Calculated properties

Zn2SeTe (P-4m2) by PET-OMAD-S (machine-learned potential) => bulk modulus B 55 GPa
rock-salt CsF (Fm-3m) by HSE06 => theoretical Eg^dir 7.502 eV